Calculated properties

LaRuGe (I4/mmm, tetragonal), 99Ru Mössbauer spectrum; r2SCAN meta-GGA; Ru isomer shift δ (vs. Ru metal) -0.33 mm/s; signed quadrupole coupling constant (QCC) of Ru -0.23 mm/s; Ru-site Vzz -2.91 ×10²¹ V/m²; asymmetry parameter η of the Ru EFG tensor 0.02
TiRuP (Pnma, orthorhombic), 99Ru Mössbauer spectrum; r2SCAN meta-GGA; Ru isomer shift δ (vs. Ru metal) -0.30 mm/s; signed quadrupole coupling constant (QCC) of Ru 0.26 mm/s; Ru-site Vzz 3.30 ×10²¹ V/m²; asymmetry parameter η of the Ru EFG tensor 0.11
La3RuGa3Ge2 (P-62m, hexagonal), 99Ru Mössbauer spectrum; r2SCAN meta-GGA; Ru isomer shift δ (vs. Ru metal) -0.31 mm/s; signed quadrupole coupling constant (QCC) of Ru -0.23 mm/s; Ru-site Vzz -2.93 ×10²¹ V/m²; asymmetry parameter η of the Ru EFG tensor 0.00
Y3RuZn2 (P4/mmm), 99Ru Mössbauer spectrum; r2SCAN meta-GGA; Ru isomer shift δ (vs. Ru metal) -0.12 mm/s; signed quadrupole coupling constant (QCC) of Ru 0.23 mm/s; Ru-site Vzz 3.00 ×10²¹ V/m²; asymmetry parameter η of the Ru EFG tensor 0.00
Cs3RuO3 (Cmcm, orthorhombic), 99Ru Mössbauer spectrum; r2SCAN+rVV10; Ru isomer shift δ (vs. Ru metal) 0.22 mm/s; signed quadrupole coupling constant (QCC) of Ru -1.49 mm/s; Ru-site Vzz -19.2 ×10²¹ V/m²; asymmetry parameter η of the Ru EFG tensor 0.41
Y2ScRuGa3Ge2 (Amm2, orthorhombic), 99Ru Mössbauer spectrum; r2SCAN meta-GGA; Ru isomer shift δ (vs. Ru metal) -0.32 mm/s; signed quadrupole coupling constant (QCC) of Ru 0.20 mm/s; Ru-site Vzz 2.61 ×10²¹ V/m²; asymmetry parameter η of the Ru EFG tensor 0.83
LiTl2RuCl6 (P-3m1, trigonal), 99Ru Mössbauer spectrum; r2SCAN+rVV10; Ru isomer shift δ (vs. Ru metal) -0.63 mm/s; signed quadrupole coupling constant (QCC) of Ru 1.27 mm/s; Ru-site Vzz 16.4 ×10²¹ V/m²; asymmetry parameter η of the Ru EFG tensor 0.93
HoRuB2 (Pnma), 99Ru Mössbauer spectrum; r2SCAN meta-GGA; Ru isomer shift δ (vs. Ru metal) -0.19 mm/s; signed quadrupole coupling constant (QCC) of Ru 0.49 mm/s; Ru-site Vzz 6.38 ×10²¹ V/m²; asymmetry parameter η of the Ru EFG tensor 0.79
HgRuBr6 (C2/m, monoclinic), 99Ru Mössbauer spectrum; r2SCAN+rVV10; Ru isomer shift δ (vs. Ru metal) -0.46 mm/s; signed quadrupole coupling constant (QCC) of Ru 0.95 mm/s; Ru-site Vzz 12.2 ×10²¹ V/m²; asymmetry parameter η of the Ru EFG tensor 0.03
Ru2PdAl3 (Cmmm), 99Ru Mössbauer spectrum; r2SCAN meta-GGA; Ru isomer shift δ (vs. Ru metal) -0.46 mm/s; signed quadrupole coupling constant (QCC) of Ru -0.21 mm/s; Ru-site Vzz -2.65 ×10²¹ V/m²; asymmetry parameter η of the Ru EFG tensor 0.07
Y2RuIr (P4/mmm, tetragonal), 99Ru Mössbauer spectrum; r2SCAN meta-GGA; Ru isomer shift δ (vs. Ru metal) -0.20 mm/s; signed quadrupole coupling constant (QCC) of Ru 0.15 mm/s; Ru-site Vzz 1.89 ×10²¹ V/m²; asymmetry parameter η of the Ru EFG tensor 0.00
V7Ru (Im-3m, cubic), 99Ru Mössbauer spectrum; r2SCAN meta-GGA; Ru isomer shift δ (vs. Ru metal) 0.31 mm/s; signed quadrupole coupling constant (QCC) of Ru 0.00 mm/s
La2RuRh3Sb4 (P-4m2, tetragonal), 99Ru Mössbauer spectrum; r2SCAN meta-GGA; Ru isomer shift δ (vs. Ru metal) -0.65 mm/s; signed quadrupole coupling constant (QCC) of Ru -0.52 mm/s; Ru-site Vzz -6.74 ×10²¹ V/m²; asymmetry parameter η of the Ru EFG tensor 0.00
Ti5Ni4Ru (P4/mmm), 99Ru Mössbauer spectrum; r2SCAN meta-GGA; Ru isomer shift δ (vs. Ru metal) 0.10 mm/s; signed quadrupole coupling constant (QCC) of Ru 0.22 mm/s; Ru-site Vzz 2.78 ×10²¹ V/m²; asymmetry parameter η of the Ru EFG tensor 0.00
RuGe2 (C2/m, monoclinic), 99Ru Mössbauer spectrum; r2SCAN meta-GGA; Ru isomer shift δ (vs. Ru metal) -0.46 mm/s; signed quadrupole coupling constant (QCC) of Ru 0.65 mm/s; Ru-site Vzz 8.45 ×10²¹ V/m²; asymmetry parameter η of the Ru EFG tensor 0.91
LaRuAsO (P4/nmm, tetragonal), 99Ru Mössbauer spectrum; r2SCAN meta-GGA; Ru isomer shift δ (vs. Ru metal) -0.49 mm/s; signed quadrupole coupling constant (QCC) of Ru 0.34 mm/s; Ru-site Vzz 4.36 ×10²¹ V/m²; asymmetry parameter η of the Ru EFG tensor 0.00
Y2RuZn16 (R3m, rhombohedral), 99Ru Mössbauer spectrum; r2SCAN meta-GGA; Ru isomer shift δ (vs. Ru metal) -0.56 mm/s; signed quadrupole coupling constant (QCC) of Ru 0.11 mm/s; Ru-site Vzz 1.40 ×10²¹ V/m²; asymmetry parameter η of the Ru EFG tensor 0.00
KLa2RuO6 (P2_1/c, monoclinic), 99Ru Mössbauer spectrum; r2SCAN meta-GGA; Ru isomer shift δ (vs. Ru metal) 0.05 mm/s; signed quadrupole coupling constant (QCC) of Ru -0.27 mm/s; Ru-site Vzz -3.54 ×10²¹ V/m²; asymmetry parameter η of the Ru EFG tensor 0.36
BiRuSe (P2_1/c, monoclinic), 99Ru Mössbauer spectrum; r2SCAN meta-GGA; Ru isomer shift δ (vs. Ru metal) -0.59 mm/s; signed quadrupole coupling constant (QCC) of Ru -0.45 mm/s; Ru-site Vzz -5.75 ×10²¹ V/m²; asymmetry parameter η of the Ru EFG tensor 0.19
La2RuIrP2O2 (P-4m2, tetragonal), 99Ru Mössbauer spectrum; r2SCAN meta-GGA; Ru isomer shift δ (vs. Ru metal) -0.44 mm/s; signed quadrupole coupling constant (QCC) of Ru -0.01 mm/s; Ru-site Vzz -0.078 ×10²¹ V/m²; asymmetry parameter η of the Ru EFG tensor 0.00
WRuRhIr (Pmmm, orthorhombic), 99Ru Mössbauer spectrum; r2SCAN meta-GGA; Ru isomer shift δ (vs. Ru metal) -0.08 mm/s; signed quadrupole coupling constant (QCC) of Ru -0.14 mm/s; Ru-site Vzz -1.87 ×10²¹ V/m²; asymmetry parameter η of the Ru EFG tensor 0.82
YRuSi (Pnma, orthorhombic), 99Ru Mössbauer spectrum; r2SCAN meta-GGA; Ru isomer shift δ (vs. Ru metal) -0.25 mm/s; signed quadrupole coupling constant (QCC) of Ru 0.48 mm/s; Ru-site Vzz 6.23 ×10²¹ V/m²; asymmetry parameter η of the Ru EFG tensor 0.21
La4RuN (C2/m, monoclinic), 99Ru Mössbauer spectrum; r2SCAN+rVV10; Ru isomer shift δ (vs. Ru metal) 0.33 mm/s; signed quadrupole coupling constant (QCC) of Ru 0.74 mm/s; Ru-site Vzz 9.52 ×10²¹ V/m²; asymmetry parameter η of the Ru EFG tensor 0.13
Cr2Ni6Ru (C2/m, monoclinic), 99Ru Mössbauer spectrum; r2SCAN meta-GGA; Ru isomer shift δ (vs. Ru metal) 0.10 mm/s; signed quadrupole coupling constant (QCC) of Ru -0.39 mm/s; Ru-site Vzz -5.09 ×10²¹ V/m²; asymmetry parameter η of the Ru EFG tensor 0.34